DFT results

GW (G0W0 from r²SCAN) predicts that InO3Si (#162) (under uniaxial strain of -3% in the [1-100] direction) has a calculated electronic band gap of 4.27 eV.
SOGGA gives AlFeMn7Ta3 (#156) a calculated electronic band gap of 0.00 eV.